monoclinic Be₃CuSe₂Te₂ (C2, monoclinic) by vdW-DF-cx (remark: doubtful: it includes the strain energy of another functional's geometry) → energy of mixing from Be2SeTe and Cu2SeTe in the I-42d structure 44.16 meV/atom